subsurface interstitial F under the Al-terminated θ-CuAl2(001) surface, the most weakly bound atom of an adsorbed layer of 9.6 F atoms/nm² (7 per cell), with the others left on the surface, most stable site up to 2.15 Å deep
functional: r2SCAN+rVV10 on rescaled rev-vdW-DF2 geometries
remark: the same calculation in rev-vdW-DF2 missed its lab check on pure metals; the layer reconstructs the surface, and other reconstructions may be lower; a whole plane shifted sideways, so it may depend on the slab's size; metastable, as a structure with a displaced host atom lies lower
ΔE relative to on-surface F: 1.20 eV

F absorbed interstitially just beneath the IrAl(110) surface with Al/Ir termination, 2.0 F atoms/nm², most stable site up to 2.15 Å deep
functional: BEEF-vdW on rescaled rev-vdW-DF2 geometries
remark: the same calculation in rev-vdW-DF2 missed its lab check on pure metals; a whole plane shifted sideways, so it may depend on the slab's size; reference state: has an imaginary mode, so a lower structure may lie near
ΔE relative to on-surface F: 4.74 eV

subsurface interstitial F under the Ni/Si-terminated NiSi(111) surface, axes b < a < c, the most weakly bound atom of an adsorbed layer of 10.4 F atoms/nm² (8 per cell), with the others left on the surface, most stable site up to 2.15 Å deep
functional: rev-vdW-DF2
remark: this method missed its lab check on pure metals; metastable, as a structure with another adatom moved lies lower; reference state: metastable, as a structure with a displaced host atom lies lower
ΔE relative to on-surface F: 3.11 eV

F absorbed interstitially just under the (111) surface of Ir, the most weakly bound atom of an adsorbed layer of 5.2 F atoms/nm² (3 per cell), with the others left on the surface, most stable site 2.15 to 4.3 Å deep
functional: RPBE on rescaled rev-vdW-DF2 geometries
remark: the same calculation in rev-vdW-DF2 missed its lab check on pure metals; metastable, as a structure with a displaced host atom lies over 1 eV lower; reference state: metastable, as a structure with another adatom moved lies lower
ΔE relative to on-surface F: 6.57 eV